Within r²SCAN-D4//ωB97X-D3(BJ), the gas-phase reaction between Al(CH₃)₂Cl and atomic Cl yielding Al(CH₂)(CH₃)Cl and HCl by abstraction is found to have an enthalpy change from reactants to products at 298 K of -31.2 kJ/mol.
Ir(111): O₂* → 2 O* was studied in r²SCAN+rVV10//rev-vdW-DF2 (remark: not checked against measurements), where its ΔrE for separately adsorbed species equals -2.57 eV.
Within rev-vdW-DF2//r²SCAN+rVV10, the reaction Ru(tmm)(CO)3 → Ru(tmm)(CO)2* + CO (Ru(tmm)(CO)3 = tricarbonyl(trimethylenemethane)ruthenium) at a full inhibitor layer of (dimethylamino)trimethylsilane (bound by SiMe3(NMe2) + H* → SiC3H9* + C2H7N; 2.5 per nm²) on non-crystalline RuO₂ skin on Ru(0001) carrying 3.8 OH groups per nm² (native oxide of ruthenium, modelled) (1.57 nm² cell) (remark: not checked against measurements; a surface atom is drawn up, over an unknown barrier; from a constrained structure, not a true saddle; its electronic state is in doubt; one patch of a glass that a learned potential made; the true top may be higher) is found to have a TS energy relative to separated reactants of 1.87 eV, a barrier height measured from the adsorbed state of 2.30 eV and a change in transition-state energy due to the inhibitor (inhibited − uninhibited, most favorable site on each) of 1.28 eV.
intermediate IM2 in the attack of HF on SiHF₂-GeH₃ (a molecular model of SiGe) leading to Si–Ge cleavage in water (3 further explicit waters, etchant at 1 mol/L, associative path; at this point: with the bond broken and a new group on the center) was studied in ωB97M-V/SMD//B3LYP-D4, where its Si-Ge Wiberg bond order (bond to the leaving group) equals 0.04, its IAO net charge q(Si) of the central atom equals 1.86 e and its leaving Ge atom charge (IAO) equals -0.33 e.
Within PBE0-D3(BJ)//ωB97X-D3(BJ), the AlFBr + Br⁺ + 2e⁻ channel in the electron ionization of gas-phase AlFBr₂ (remark: not checked against measurements) is found to have a 0 K thermochemical limit for the reaction of 15.88 eV.
Vacancy-assisted Ru migration in niobium nitride Nb₄N₃ (space group I4/mmm, #139) (on Nb's site, paired with a vacancy of Nb) was studied in RPBE on r²SCAN geometries (remark: the same calculation in r2SCAN missed its lab check), where its extrinsic diffusion activation energy (fixed vacancy concentration) equals 2.93 eV.
Within hybrid DFT (HSE06), an O vacancy in amorphous InGaZnO4 of low density (5.53 g/cm³) (mean over 3 sites with 1 In + 1 Ga + 1 Zn around the O site) (remark: a learned potential made the glass; not checked against measurements) is found to have a minimum one-hop energy barrier for vacancy migration, charge +2 of 0.53 eV.
anatase TiO2 with 1 Mg for Ti and 2 Sb for Ti in 8 formula units (lowest arrangement found, stress-free, space group P2, the ideal anatase cell's axes a ≤ b, single domain at 0 K and fixed strain) was studied in DFT-PBEsol (remark: the same calculation in r2SCAN+rVV10 missed its lab check), where its εr along b between E = −1 and +1 MV/cm equals 32.1, its ΔPb at 1 MV/cm (stiffer polarity) equals 2.74 μC cm⁻², its energy-storage density W at E = 1 MV/cm (E ∥ b, stiffer polarity) equals 1.35 J/cm³, its induced dipole moment per unit volume at 1 MV/cm along the dielectrically softer sense of b equals 2.77 μC cm⁻² and its volumetric capacitive energy density at 1 MV cm⁻¹ along b, for the field sign giving the larger induced polarization equals 1.37 J/cm³.
Within r²SCAN-D4/SMD//B3LYP-D4, the cleavage of the Si–O bond in Si(CH₃)₃-OSi(OH)₃ (a model cluster for a silylated oxide or low-k dielectric) by aqueous H₂PO₄⁻ (3 further explicit waters, etchant at 1 mol/L, direct path with no adduct) (remark: this method missed its lab check) is found to have a reactant-complex free energy at 25 °C, referenced to the free reactants of -3.2 kJ/mol, a Gibbs energy of the transition state relative to the separated reactants (Si-O forms and Si-O breaks, 25 °C) of 115.3 kJ/mol and a ΔG(separated reactants → product complex) at 25 °C of 2.4 kJ/mol.
Al6 cluster on Ag(111) (lowest flat-lying form) was studied in r²SCAN+rVV10, where its r_min(Al-Al) within the cluster equals 2.68 angstrom, its minimum distance to surface Ag atoms equals 2.61 angstrom, its qB(cluster) equals 2.90 e, its μ_spin(cluster), Hirshfeld equals 0.0 μB and its cluster adhesion energy referenced to the unrelaxed gas-phase cluster in its supported shape (positive means bound) equals 9.66 eV.
The reaction Al(CF3COO)2* + CF3COOH(g) → Al(CF3COO)3* + H* (on O) at a top Al atom (originally bonded to 3 O) on clean α-Al₂O₃(0001) (1.37 nm² cell) was studied in r²SCAN+rVV10 (remark: not checked against measurements; a state may be metastable), where its ligand uptake energy (negative = exothermic) equals -2.41 eV.
Within rev-vdW-DF2, the reaction cyclo[CH(O)CH2CH2CHCHCH2CH2CH]* → cyclo[C(O)CH2CH2CHCHCH2CH2CH]* + H* on Cu(111) (remark: not checked against measurements) is found to have a ΔrE for separately adsorbed species of -0.28 eV.